Simulation summary

DD-PBE0 gives the O-site F dopant in amorphous InGaZnO (In/Ga/Zn = 3/1/1) (site: O, original bonds: O–Ga 1.85 Å, O–Ga 1.95 Å, O–In 2.16 Å) (remark: a learned potential made the glass; not checked against measurements; one site in one model) a V_O filling energy per ½F<sub>2</sub> (charge 0 vacant, +1 occupied, ε<sub>F</sub> at the CBM, negative if energy is released) of -5.32 eV and a V_O filling energy per ½F<sub>2</sub> (charge +2 vacant, +1 occupied, ε<sub>F</sub> at the CBM, negative if energy is released) of -3.57 eV. DD-PBE0 gives one N atom replacing one O atom in amorphous In-Ga oxide (In:Ga atomic ratio 1:2) (site: O, original bonds: O–Ga 1.81 Å, O–Ga 1.86 Å, O–In 2.06 Å) (remark: a learned potential made the glass; not checked against measurements, and a related check on crystals missed; one site in one model) a V_O filling energy per ½N<sub>2</sub> (charge 0 vacant, -1 occupied, ε<sub>F</sub> at the CBM, negative if energy is released) of 0.02 eV and a V_O filling energy per ½N<sub>2</sub> (charge +2 vacant, -1 occupied, ε<sub>F</sub> at the CBM, negative if energy is released) of -1.92 eV. DFT-HSE06 gives one N atom replacing one O atom in amorphous Ga-Zn oxide (Ga:Zn atomic ratio 5:1) (Ga–O bond distances of 1.85, 1.85 and 1.89 Å at this oxygen site before the defect is introduced) (remark: a learned potential made the glass; not checked against measurements, and a related check on crystals missed; one site in one model) a V_O filling energy per ½N<sub>2</sub> (charge 0 vacant, -1 occupied, ε<sub>F</sub> at the CBM, negative if energy is released) of -0.85 eV and a V_O filling energy per ½N<sub>2</sub> (charge +2 vacant, -1 occupied, ε<sub>F</sub> at the CBM, negative if energy is released) of -1.19 eV. DFT-r2SCAN predicts that one Cl atom replacing one O atom in amorphous In-Zn oxide (In:Zn atomic ratio 1:5) (O site originally coordinated by three Zn at 1.96, 1.98 and 2.00 Å and one In at 2.23 Å) (remark: a learned potential made the glass; not checked against measurements; one site in one model) has a V_O filling energy per ½Cl<sub>2</sub> (charge 0 vacant, +1 occupied, ε<sub>F</sub> at the CBM, negative if energy is released) of -2.62 eV and a V_O filling energy per ½Cl<sub>2</sub> (charge +2 vacant, +1 occupied, ε<sub>F</sub> at the CBM, negative if energy is released) of -2.34 eV. DD-PBE0 gives N on O's site in amorphous In-Ga oxide (In:Ga = 1:1) (at an O site originally bonded to Ga at 1.83 Å, In at 2.11 Å, In at 2.16 Å) (remark: a learned potential made the glass; not checked against measurements, and a related check on crystals missed; one site in one model) a V_O filling energy per ½N<sub>2</sub> (charge 0 vacant, -1 occupied, ε<sub>F</sub> at the CBM, negative if energy is released) of -0.50 eV and a V_O filling energy per ½N<sub>2</sub> (charge +2 vacant, -1 occupied, ε<sub>F</sub> at the CBM, negative if energy is released) of -2.10 eV. DFT-r2SCAN predicts that the O-site F dopant in amorphous InGaZnO (In/Ga/Zn = 1/1/2) (O site originally coordinated by Ga (1.83 Å) and three Zn (1.95, 1.97 and 2.05 Å)) (remark: a learned potential made the glass; not checked against measurements; one site in one model) has a V_O filling energy per ½F<sub>2</sub> (charge 0 vacant, +1 occupied, ε<sub>F</sub> at the CBM, negative if energy is released) of -4.46 eV and a V_O filling energy per ½F<sub>2</sub> (charge +2 vacant, +1 occupied, ε<sub>F</sub> at the CBM, negative if energy is released) of -4.88 eV. DFT-r2SCAN gives amorphous InGaZnO<sub>4</sub> with one O atom replaced by N (oxygen position formerly bound to one zinc atom at 2.16 Å and three indium atoms at 2.06, 2.21 and 2.24 Å) (remark: a learned potential made the glass; not checked against measurements, and a related check on crystals missed; one site in one model; includes a lasting rearrangement of the glass) a V_O filling energy per ½N<sub>2</sub> (charge 0 vacant, -1 occupied, ε<sub>F</sub> at the CBM, negative if energy is released) of 0.58 eV and a V_O filling energy per ½N<sub>2</sub> (charge +2 vacant, -1 occupied, ε<sub>F</sub> at the CBM, negative if energy is released) of 0.13 eV. HSE06 (relaxed in HSE06) gives the O-site F dopant in amorphous InGaZnO (In/Ga/Zn = 5/1/3) (avg. over sites) (remark: a learned potential made the glass; not checked against measurements; the sites that gave a value needn't be typical) a V_O filling energy per ½F<sub>2</sub> (charge 0 vacant, +1 occupied, ε<sub>F</sub> at the CBM, negative if energy is released) of -4.64 eV and a V_O filling energy per ½F<sub>2</sub> (charge +2 vacant, +1 occupied, ε<sub>F</sub> at the CBM, negative if energy is released) of -4.13 eV.